Calculated properties

formula  system  functional  remark  result
amorphous In-Ga oxide (In:Ga = 1:1)  O atom (bonded to 2 In and 1 Ga at 1.88 to 2.08 Å), defect-free, quenched sample 8  r2SCAN with semicore states  such values missed their lab check; a learned potential made the glass  quadrupole coupling C_Q of ¹⁷O 5.70 MHz
a-InGaZnO (In:Ga:Zn = 3:1:1)  O atom (bonded to 2 In and 2 Zn at 1.99 to 2.14 Å), undefected host, quenched structure no. 7  LAK on r2SCAN geometries  such values missed their lab check; a learned potential made the glass; the sign means little, as η is near 1  quadrupole coupling C_Q of ¹⁷O 2.35 MHz
amorphous GaZnO_x (Ga/Zn = 2/1)  O atom (bonded to 2 Ga; to 3 Ga without the defect; 2.19 Å from the defect) at interstitial H (charge -1; as a hydroxyl; nearest metals Ga at 2.4 Å, Ga at 2.6 Å, Ga at 2.9 Å, Zn at 3.0 Å and Ga at 3.1 Å)  LAK on r2SCAN geometries  such values missed their lab check; a learned potential made the glass; metals trap two of the electrons  quadrupole coupling C_Q of ¹⁷O -4.75 MHz
a-InGaZnO (In:Ga:Zn = 1:2:1)  O atom (bonded to 2 In and 1 Ga; 2.84 Å from the defect) at an O vacancy (charge +2; the missing O was bonded to 1 In and 2 Ga; nearest metals Ga at 2.1 Å, Ga at 2.3 Å, In at 3.2 Å, In at 3.4 Å and Ga at 3.5 Å)  r2SCAN  such values missed their lab check; a learned potential made the glass; the structure isn't a minimum in HSE06; includes a lasting rearrangement of the glass  quadrupole coupling C_Q of ¹⁷O 5.81 MHz; field-gradient asymmetry η 0.80
amorphous InGaZnO4 (cooled at 270 K/ps)  O atom (bonded to 2 Ga and 1 Zn; 3.01 Å from the defect) at an O vacancy with one H 4.0 Å away (charge -1; as H on metal; the missing O was bonded to 2 In and 1 Ga; the metals nearest to the vacant site are Zn at 1.7 Å, In at 2.0 Å, In at 2.5 Å, Zn at 3.0 Å and Ga at 3.5 Å)  HSE06 on r2SCAN geometries  such values missed their lab check; a learned potential made the glass; it may ionize in a larger cell; metals trap two of the electrons, and in HSE06 such forms are almost never as stable as charge +1; the sign means little, as η is near 1  quadrupole coupling C_Q of ¹⁷O 3.24 MHz
a-InGaZnO (In:Ga:Zn = 2:1:3)  O atom (bonded to 3 In; 2.99 Å from the defect) at an O vacancy with one H 3.7 Å away (charge +1; as H on metal; the missing O was bonded to 3 In and 2 Zn; the metals nearest to the vacant site are Zn at 2.2 Å, In at 2.2 Å, In at 2.3 Å, In at 2.5 Å and Zn at 2.5 Å)  r2SCAN  such values missed their lab check; a learned potential made the glass  quadrupole coupling C_Q of ¹⁷O 5.35 MHz; field-gradient asymmetry η 0.57
amorphous In-Ga-Zn oxide (In:Ga:Zn = 10:1:1)  O atom (bonded to 3 In; 3.52 Å from the defect) at an O vacancy (charge 0; the missing O was bonded to 3 In and 1 Ga; nearest metals Ga at 1.7 Å, In at 1.9 Å, In at 2.4 Å, In at 2.9 Å and In at 3.5 Å)  r2SCAN  such values missed their lab check; a learned potential made the glass  quadrupole coupling C_Q of ¹⁷O 5.25 MHz; field-gradient asymmetry η 0.17
amorphous In-Ga oxide (In:Ga = 1:2)  O atom (bonded to 2 In and 2 Ga; 3.81 Å from the defect) at interstitial H (charge -1; as a hydroxyl; nearest metals Ga at 2.4 Å, In at 2.8 Å, Ga at 2.9 Å, Ga at 3.1 Å and Ga at 3.4 Å)  HSE06 on r2SCAN geometries  such values missed their lab check; a learned potential made the glass; metals trap two of the electrons, and in HSE06 such forms are almost never as stable as charge +1  quadrupole coupling C_Q of ¹⁷O -2.21 MHz